r²SCAN+rVV10 run on a-HfO2 slab with 6.7 surface OH per nm², MoCl5 adsorbed, surface cell area 1.19 nm² (remark: includes a rearrangement of the surface; one patch of a glass that a learned potential made) finished: shift in the slab cell's dipole moment caused by adsorption (positive end towards vacuum counted as positive) = -0.54 e Å, shift in the adsorption energy due to zero-point vibrations = 0.03 eV, entropy change upon adsorption within the harmonic approximation, T = 250 °C, p = 1 bar = -193 J/(mol K)
CCSD(T)//ωB97X-D3(BJ) run on the gas-phase dissociative ionization e⁻ + SiH(NH2) → Si(NH2)⁺ + H + 2 e⁻ (remark: not checked against measurements) finished: 0 K thermochemical threshold energy = 10.03 eV
DD-r²SCAN run on IGZO [#10], In vacancy defect, cation-ordered cell, minimum-energy defect configuration for every charge state (remark: a doubtful state; the supercell may bias an open shell's anisotropy; not checked against measurements) finished: lowest principal elastic dipole moment at charge 0 (positive sign: defect expands the lattice) = 0.5 eV, median of the three elastic dipole tensor eigenvalues for the defect with charge 0 (positive when the crystal tends to expand) = 3.8 eV, largest principal value of the elastic dipole tensor in charge state 0 (positive for lattice expansion) = 13.9 eV
r²SCAN run on an O vacancy near the interface of amorphous ZrO2 on amorphous Al2O3, 4.2 Å into the amorphous Al2O3 from interface 2, at a site bonded to 3 Al, Fermi level at the VBM of amorphous ZrO2, against O2 molecules (remark: one site in one model; includes a wider rearrangement of the stack; a lower structure may be missing; not checked against measurements) finished: E^f (q = +2) = -0.58 eV
r²SCAN+rVV10 run on (111) surface of silicon with every outermost atom terminated by a single hydrogen atom, etch step (*Si)3Si• + CF4(g) → (*Si)3SiF + CF3(g) (the dangling bond taking F from CF4), cell area 1.15 nm² finished: change in zero-point energy from the adsorbed reactant to the transition state = -0.07 eV, ZPE correction to the transition-state energy relative to the separated reactants = -0.06 eV, ΔZPE_ads (before reaction) = 0.01 eV, zero-point energy correction to the reaction energy from separated reactants to separated products = -0.05 eV
rev-vdW-DF2 run on AlEt3 adsorbed on TiN(111), with a full layer of O in the places of the next N, not dissociated, surface concentration 1.08E14 cm-2 (remark: not checked against measurements; an idealized termination; counts from the monomer, though the vapour can be largely dimers; a bond of the surface opens) finished: ΔE_ads (negative means binding) = -1.02 eV
HSE06 on r²SCAN geometries run on gallium nitride [#186], silicon at a substitutional gallium site at the extrinsic stacking fault on the (0001) plane, in the q = +1 charge state (remark: not checked against measurements) finished: dopant segregation energy at the site closest to the fault plane, taken from the side of the polar fault with the lower dopant energy, negative values meaning segregation is favored = 0.092 eV, minimum segregation energy over sites near the planar fault, for the side of the polar fault on which the defect has the lower energy, negative if bound to the fault = 0.000 eV
r²SCAN run on antipolar Pbca phase of ZrO2 with Y and Ta substituted on 6.25% and 6.25% of the cation sites, respectively, Zr28Y2Ta2O64 SQS supercell, one configuration, matched to the polar phase's (001) plane at +2% biaxial strain, own lowest-energy orientation (remark: not checked against measurements) finished: shortest edge length of the pseudo-cubic unit cell = 4.972 Å, intermediate pseudocubic lattice parameter = 5.181 Å, long-axis lattice parameter of the pseudocubic cell = 5.396 Å
r²SCAN run on a-Ga2O3, Ga atom (neighbours O at 1.83, 1.91, 1.91, 1.92 and 2.15 Å; nearest metal Ga at 2.96 Å; 4.05 Å from the defect) at an O vacancy (charge +1; the missing O was bonded to 3 Ga; nearest metals Ga at 1.7 Å, Ga at 2.0 Å, Ga at 2.3 Å, Ga at 3.1 Å and Ga at 3.2 Å) (remark: not checked against measurements; a learned potential made the glass; this method's Ga and In couplings were 30 to 70% too small in two measured radicals; the isotropic part lacks core polarization; this form is never the stable one in HSE06) finished: ⁶⁹Ga isotropic hyperfine coupling constant = 40.2 MHz, smallest-magnitude ⁶⁹Ga A-tensor principal value = 38.9 MHz, principal value of A(⁶⁹Ga) with the second-largest magnitude = 39.0 MHz, principal ⁶⁹Ga HFCC (largest in magnitude) = 42.9 MHz
HSE run on In on Sn's site beside a vacancy of S in free-standing monolayer 1T-SnS2 (remark: a lower bound, as the guest's own compounds aren't counted; not checked against measurements) finished: formation energy of the neutral defect (Sn-rich, In from solid In) = 0.65 eV, formation energy of the neutral defect (S-rich, In from solid In) = -0.03 eV
HSE run on h-BN [P63/mmc], Mn on B's site, with the pure elements as reservoirs (remark: a hybrid suits this metal reservoir poorly; not checked against measurements) finished: defect formation energy at mid-gap = 5.12 eV, lowest-formation-energy charge state at midgap = 0.00 e, defect formation energy of the +1 charge state for EF at the valence band edge = 3.31 eV, defect formation energy of the 0 charge state for EF at the valence band edge = 5.12 eV, defect formation energy of the -1 charge state for EF at the valence band edge = 8.43 eV
r²SCAN+rVV10 run on pristine Mo(110), C atom (bonded to 3 H and C) of intact adsorbed BuOH, adsorbate coverage of 0.89 per nm² finished: minimum C–H bond length = 1.09 Å, distance from C to its farthest bonded H neighbor = 1.10 Å, internuclear distance of the carbon-carbon bond = 1.52 Å, Δz above the uppermost heavy atom of the adsorbate-free surface = 3.8 Å
B2GP-PLYP-D3(BJ)//ωB97X-D3(BJ) run on gas-phase dissociative electron attachment e⁻ + Ta(NEt2)3 → Ta(NEt2)2 + NEt2⁻ (remark: not checked against measurements) finished: 0 K thermochemical threshold energy = 3.11 eV
r²SCAN+rVV10 with PBEsol's Born charges and ε∞ run on PbTiO3 perovskite, (001) film at +3% biaxial strain, space group Pmc21, pseudocubic axes a ≤ b, single domain at 0 K and fixed strain (remark: this method missed its lab check; functionals give different space groups; the cell is polar, so this may be a frozen ferroelectric's response) finished: ⟨εs⟩ = 103, out-of-plane ε(0) = 90.6, static dielectric constant along a = 109, total (electronic + ionic) dielectric constant along b = 109, static permittivity εc = 90.6
scalar-relativistic ωB97M-V run on Na + Ar system (two neutral atoms in free space), lowest state found, E(AB) − E(A) − E(B) (remark: not checked against measurements) finished: interaction energy at a separation of 0.125 Å = 10074.0 eV, interaction energy at a separation of 0.15 Å = 7400.7 eV, interaction energy at a separation of 0.2 Å = 4320.7 eV, interaction energy at a separation of 0.25 Å = 2715.1 eV, interaction energy at a separation of 0.3 Å = 1820.4 eV, interaction energy at a separation of 0.35 Å = 1293.0 eV
B2GP-PLYP-D3(BJ)//ωB97X-D3(BJ) run on gas-phase ion-pair formation e⁻ + C6H5Br → Ph⁺ + Br⁻ + e⁻, parent molecule: bromobenzene (remark: not checked against measurements) finished: 0 K thermochemical threshold energy = 8.43 eV
B2GP-PLYP-D3(BJ)//ωB97X-D3(BJ) run on gaseous B(vinyl)Cl2, name: dichloro(vinyl)borane (remark: not checked against measurements) finished: IE_v = 10.77 eV, AIE = 10.19 eV, vertical electron affinity = 0.28 eV, AEA = 0.62 eV, VDE of the anion = 0.80 eV
r²SCAN+rVV10 run on strontium-doped ZrO2, monoclinic P21/c polymorph, 3.12% cation-site substitution, 1.56% of O sites vacant as compensation, Zr31SrO63 SQS supercell, one configuration, matched to the polar phase's (001) plane at 0% biaxial strain, own lowest-energy orientation (remark: not checked against measurements) finished: shortest edge length of the pseudo-cubic unit cell = 5.066 Å, intermediate pseudocubic lattice parameter = 5.281 Å, long-axis lattice parameter of the pseudocubic cell = 5.290 Å
ωB97X-D3(BJ) run on reactant-complex minimum on the gas-phase potential energy surface for the oxidative addition Ni(CO)3 + NH3 → NiH(NH2)(CO)3, in the singlet electronic state finished: entropy minus the summed entropies of the isolated reactants, all at 1 bar and 298 K = -135.2 J/(mol K), q_Hirshfeld (first reactant fragment) = -0.23 e
r²SCAN run on amorphous indium gallium zinc oxide with In:Ga:Zn = 10:1:1 (remark: a learned potential made the glass) finished: mean Bader partial charge of indium = 1.93 e, mean Bader partial charge of gallium = 1.93 e, mean Bader partial charge of zinc = 1.30 e, mean Bader partial charge of oxygen = -1.29 e
PBEsol ΔSCF on r²SCAN+rVV10 geometries run on amorphous Al2O3 surface with OH at an areal density of 7.2 nm⁻², Ta atom (bonded to 5 Cl, and to O of the surface) of intact adsorbed TaCl5, adsorbate coverage of 0.90 per nm² (remark: not checked against measurements; one small patch, and a learned potential made the glass; the surface is metastable, as it has a lower form; a bond of the surface opens; less sure for a transition metal in a compound) finished: shift in Ta 4f7/2 core ionisation energy relative to tantalum attached to 5 Cl in TaCl5 gas = -2.64 eV
r²SCAN-D4//ωB97X-D3(BJ) run on appearance of Ir⁺ from gas-phase IrF under electron impact (co-products: F + 2 e⁻) (remark: not checked against measurements; includes a large, rough spin-orbit shift; a ground state's spin is unsure) finished: 0 K thermochemical threshold energy = 13.16 eV
transition-state theory with Eckart tunneling on ωB97M-V//ωB97X-D3(BJ) run on gas-phase reaction Si(CH3)3(OCH3) + Si(OH)(NH2)3 → Si(CH3)3(OSi(NH2)3) + CH3OH, second reactant: a molecular model of a silanol on nitride; surface modeled: silicon nitride (remark: not checked against measurements) finished: base-10 logarithm of the limiting high-pressure rate constant k∞ in cm³ molecule⁻¹ s⁻¹ at 100 °C = -31.8, base-10 logarithm of the limiting high-pressure rate constant k∞ in cm³ molecule⁻¹ s⁻¹ at 200 °C = -28.6, base-10 logarithm of the limiting high-pressure rate constant k∞ in cm³ molecule⁻¹ s⁻¹ at 300 °C = -26.6, base-10 logarithm of the limiting high-pressure rate constant k∞ in cm³ molecule⁻¹ s⁻¹ at 400 °C = -25.1
rev-vdW-DF2//r²SCAN+rVV10 run on non-crystalline Si3N4 with 4.3 surface NH2 and 4.3 surface NH per square nanometer, reaction [C2H3O2]* + Ru(cymene)(chd) → [C2H3O2]Ru(cymene)* + chd (Ru(cymene)(chd) = (1,3-cyclohexadiene)(p-cymene)ruthenium) at a full inhibitor layer of acetic acid (bound by AcOH + NH2* → C2H3O2* + NH3; 4.3 per nm²), surface cell area 1.16 nm² (remark: not checked against measurements; from a constrained structure, not a true saddle; its edge-sharing tetrahedra may be unusually reactive; one patch of a glass that a learned potential made; the slab has a lower form; the true top may be higher) finished: TS energy relative to separated reactants = 2.61 eV, transition-state energy relative to the adsorbed state = 3.46 eV